First-principles data

Compound  Space group  Case  Method  Remark  Surface energy [J/m2]  expt.
ω-Ti  -  (0001) slab, film thickness 4.7 Å  MEAM (force field)  -  2.2  Ti (P63/mmc): mean surface energy = 1.7 J/m²
LuReNiAl  No. 216  (110) slab, film thickness 8.9 Å  vdW-DF  doubtful: it includes the strain energy of another functional's geometry  1.0  -
TiNiAl2  No. 139  (100) slab, film thickness 4.3 Å  MEAM (force field)  -  1.0  -
LaSH  No. 129  (100) slab, film thickness 8.1 Å  revPBE+D3(BJ)  doubtful: it includes the strain energy of another functional's geometry  1.3  -
KF  Fm-3m  (110) surface, 7.5 Å film  PBE+D3(BJ)  doubtful: it includes the strain energy of another functional's geometry  0.6  -
zinc-blende HgSe  F-43m  (110) surface, 8.9 Å film  PBE+D3(BJ)  doubtful: it includes the strain energy of another functional's geometry  0.3  -
BPC2  P2221  (110) surface, 14.3 Å film  vdW-DF-cx  doubtful: it includes the strain energy of another functional's geometry  2.5  -
PdNiGe2  No. 31  (100) slab, film thickness 7.1 Å  RPBE  doubtful: it includes the strain energy of another functional's geometry  1.0  -
ordered PbS0.25Se0.25Te0.5  No. 12  (010) slab, film thickness 8.8 Å  PBEsol  -  0.3  -
TiSnS4  No. 74  (110) slab, film thickness 10.2 Å  PET-MAD-S 1.6 (machine-learned potential)  -  0.4  -
rock-salt TiN  -  (001) slab, film thickness 10.6 Å  PBEsol  doubtful: it includes the strain energy of another functional's geometry  1.5  -
ordered Na0.75Li0.25I  No. 166  (10-10) slab, film thickness 3.9 Å  r²SCAN  doubtful: it includes the strain energy of another functional's geometry  0.2  -